{"compound": "dimagnesium silicide(311) surface", "space_group": "Fm-3m", "system": "22.9 Å film", "method": "PBEsol", "vacuum work function [eV]": 3.72}
{"compound": "Zr6CuTe2", "space_group": "P31m", "system": "Cl substituting for Te, 1 in 12", "method": "r²SCAN", "electronic density of states near the Fermi level (within about 0.4 eV) [states/eV per atom]": 0.617}
{"compound": "Sc7Ga3N2", "space_group": "Cmmm", "system": "neutral Ga interstitial, 24-atom cell, from the pure elements", "method": "r²SCAN-L", "remark": "doubtful: it includes the strain energy of another functional's geometry", "E_form [eV]": 1.09}
{"compound": "GaAlBi2(11-20) surface", "space_group": "R3m", "system": "4.5 Å film", "method": "LDA", "electron affinity χ [eV]": 3.72}
{"compound": "Al3InCu2", "space_group": "Fmm2", "method": "PBEsol", "electronic density of states near the Fermi level (within about 0.4 eV) [states/eV per atom]": 0.346, "formation energy referenced to the I4/mcm phases of Al2Cu and In2Cu [meV per atom]": 51.52}
{"compound": "Zn2HfO4", "space_group": "Imma", "system": "Sb_Zn (4-fold site), 1 in 8", "method": "HSE06", "calculated widest DOS gap near the Fermi level E_F [eV]": 1.347, "calculated energy gap between occupied and unoccupied states [eV]": 0.995, "net magnetic moment of the simulation cell (spin only) [Bohr magnetons]": 1, "maximum site-projected spin moment [Bohr magnetons]": 0.514}
{"compound": "delafossite ScCuO2", "space_group": "R-3m", "system": "Ta_Sc, 1 in 7", "method": "r²SCAN+SOC", "remark": "doubtful: the moment doesn't fit the electron count, so bands are partly filled on this k-mesh", "net magnetic moment of the simulation cell (spin only) [Bohr magnetons]": 0.847, "maximum site-projected spin moment [Bohr magnetons]": 0.626, "maximum on-site orbital magnetic moment (absolute value) [Bohr magnetons]": 0.035}
{"compound": "Hf4NbS10", "space_group": "C2/m", "method": "HSE06+D3(BJ)", "electronic density of states near the Fermi level (within about 0.4 eV) [states/eV per atom]": 0.181}
{"compound": "TaIr2RuSi2", "space_group": "I4mm", "method": "HSE06", "E_f [eV/atom]": -0.81}
{"compound": "TaRh7", "space_group": "Fm-3m", "system": "neutral Ta_Rh (next to 12 Rh), 32-atom cell, Rh-rich", "method": "HSE06", "remark": "doubtful: it includes the strain energy of another functional's geometry", "E_form [eV]": -0.24}
{"compound": "MnPtNi2N", "space_group": "P4/mmm", "system": "Cr substituting for Mn, 1 in 8", "method": "r²SCAN", "substitution energy [eV]": 0.49}
{"compound": "Cd2InVAs4", "space_group": "I-4", "method": "r²SCAN", "electronic density of states near the Fermi level (within about 0.4 eV) [states/eV per atom]": 0.207}
{"compound": "SrIrZnO5", "space_group": "C2/c", "system": "neutral V_Zn, 32-atom cell, from the pure elements", "method": "r²SCAN", "E_form [eV]": 4.31}
{"compound": "Ba2PtZn2", "space_group": "C2/m", "system": "Ni_Pt, 1 in 6", "method": "PBEsol", "electronic density of states near the Fermi level (within about 0.4 eV) [states/eV per atom]": 0.634}
{"compound": "Ti2Ni", "space_group": "I4/mcm", "system": "(101) surface, 13.2 Å film", "method": "PBEsol", "electronic density of states near the Fermi level (within about 0.2 eV) [states/eV per atom]": 1.467}
{"compound": "V3Mo", "space_group": "Cmcm", "method": "PBEsol", "electronic density of states near the Fermi level (within about 0.2 eV) [states/eV per atom]": 1.307}
{"compound": "Co7P4", "space_group": "P-6m2", "system": "neutral V_Co (12-fold site), 33-atom cell", "method": "HSE06", "electronic density of states near the Fermi level (within about 0.4 eV) [states/eV per atom]": 0.232, "spin polarisation in the vicinity of the Fermi level [%]": 21.31, "net magnetic moment of the simulation cell (spin only) [Bohr magnetons]": 12.47, "maximum site-projected spin moment [Bohr magnetons]": 1.469}
{"compound": "LiNbO3-type magnesium metastannate(11-20) surface", "system": "10.5 Å film", "method": "HSEsol", "calculated smallest valence-to-conduction band gap at the same k-point [eV]": 2.714}
{"compound": "MgZnSSe", "space_group": "Cm", "system": "P substituting for Se (next to 4 Zn), 11.1% P", "method": "LAK", "maximum site-projected spin moment [Bohr magnetons]": 0.202}
{"compound": "Sc2TiO5", "space_group": "Cmc21", "system": "Mn_Sc (site 1 of 2), 1 in 12", "method": "r²SCAN", "lattice parameter a [Å]": 3.836, "b [Å]": 10.06, "c lattice constant [Å]": 10.28, "average nearest-neighbor distance at the 6-coordinate dopant site [Å]": 2.054, "atomic volume change ΔΩ/Ω_0 [%]": -0.662}
{"compound": "MgSnP", "space_group": "R-3m", "method": "PET-MAD-S 1.6 (machine-learned potential)", "elastic stiffness constant C44 [GPa]": 21.18, "ν_H": 0.284, "isotropic aggregate V_P [km/s]": 4.909, "v_t (polycrystal) [km/s]": 2.698, "Debye temperature derived from elastic moduli [K]": 300.8}
{"compound": "Hf3RuZn2(110) surface", "space_group": "P4/mmm", "system": "9.1 Å film", "method": "r²SCAN", "vacuum work function [eV]": 4.34}
{"compound": "In2PSb", "space_group": "Ima2", "system": "neutral V_In (next to 1 P and 3 Sb), 32-atom cell, from the pure elements", "method": "r²SCAN", "E_form [eV]": 2.37}
{"compound": "Ta2WMn", "space_group": "Fm-3m", "system": "(110) surface, 6.6 Å film", "method": "LDA", "electronic density of states near the Fermi level (within about 0.2 eV) [states/eV per atom]": 1.113, "spin polarisation in the vicinity of the Fermi level [%]": -2.26, "maximum site-projected spin moment [Bohr magnetons]": 1.784}
{"compound": "Sc5Bi(100) surface", "space_group": "Cmmm", "system": "8.9 Å film", "method": "HSE06", "remark": "doubtful: it includes the strain energy of another functional's geometry", "surface energy [J/m^2]": 0.98}
{"compound": "Y3Pd3Ag2", "space_group": "P63/mcm", "method": "PBEsol", "mean atomic volume [Å3/atom]": 20.7}
{"compound": "CeRhP", "space_group": "I41md", "method": "r²SCAN", "lattice parameter a [Å]": 3.989, "c lattice constant [Å]": 14.45, "calculated density [g/cm3]": 7.916, "mean NN distance [Å]": 2.584, "average distance from Ce to its 12 nearest neighbors [Å]": 3.087}
{"compound": "La2AsSe", "space_group": "P4/mmm", "system": "(110) surface, 15.2 Å film", "method": "optB88-vdW", "vacuum work function [eV]": 2.93}
{"compound": "Al5As2Sb3(11-20) surface", "space_group": "R3m", "system": "6.3 Å film", "method": "HISS", "calculated smallest valence-to-conduction band gap at the same k-point [eV]": 0.845}
{"compound": "RbAg3Se2", "space_group": "P-3m1", "system": "As_Se, 1 in 12", "method": "LDA", "remark": "doubtful: the moment doesn't fit the electron count, so bands are partly filled on this k-mesh", "net magnetic moment of the simulation cell (spin only) [Bohr magnetons]": 0.555, "maximum site-projected spin moment [Bohr magnetons]": 0.255}
{"compound": "Ag3Zn3In(0001) surface", "space_group": "P63/m", "system": "9.3 Å film", "method": "HSE12s", "vacuum work function [eV]": 4.38}
{"compound": "Co3Sn4", "space_group": "R-3m", "method": "optPBE-vdW", "remark": "doubtful: it includes the strain energy of another functional's geometry", "E_f [eV/atom]": 0.03}